{"compound": "VB contact on Ga₂AsSb(001)", "method": "r²SCAN", "interfacial energy γ [J/m^2]": 2.12}
{"compound": "Zr contact on InAlAs₂(001)", "method": "r²SCAN", "interfacial energy γ [J/m^2]": -1.14}
{"compound": "W2B on F-terminated diamond(110)", "method": "r²SCAN", "interfacial energy γ [J/m^2]": -2.03}
{"compound": "Pd₂Ge contact on InGaAs₂(001)", "method": "r²SCAN", "interfacial energy γ [J/m^2]": 0.97}
{"compound": "CoSi₂ contact on CdTe(110)", "method": "r²SCAN", "interfacial energy γ [J/m^2]": 1.36}
{"compound": "Zr3Si2 on AlAs(110)", "method": "r²SCAN", "interfacial energy γ [J/m^2]": 0.92}
{"compound": "Y₃Si₅ contact on Si(001), with Ti segregation", "method": "r²SCAN", "interfacial energy γ [J/m^2]": 0.79}
{"compound": "ScNi contact on GaN(000-1)", "method": "r²SCAN", "interfacial energy γ [J/m^2]": 0.03}
{"compound": "ScGa contact on AlAs(001)", "method": "r²SCAN", "interfacial energy γ [J/m^2]": -0.53}
{"compound": "ScAl₃ contact on AlN(000-1)", "method": "r²SCAN", "interfacial energy γ [J/m^2]": 1.87}
{"compound": "Ti₃Pt₅ contact on SiGe(001)", "method": "r²SCAN", "interfacial energy γ [J/m^2]": 0.56}
{"compound": "Rh₂Sn contact on 6H-SiC(0001)", "method": "r²SCAN", "interfacial energy γ [J/m^2]": 0.75}